DFT results

* cubic BN (F-43m) with C/(C+N) = 6.25% (5.3×10²¹ cm⁻³), neutral dopants on a regular lattice, r2SCAN cell of the dopant-free crystal, SOC off: TASK on r2SCAN geometries (remark: not checked against measurements) mean position of the C p level within the valence band, referenced to Ev -1.41 eV, bottom of the C p level in the valence band (above the valence band edge) -1.63 eV, top of the carbon p level in the valence band, referenced to the valence band top -1.22 eV, filling of the C p level in the valence band 100 %, share on C of the C p level in the valence band 29 %